Simulation summary

Pt4Ce3Ge2Si2 (Immm), at 3 gigapascals by HSE06 → highest spin moment of any atom 0.973 μ_B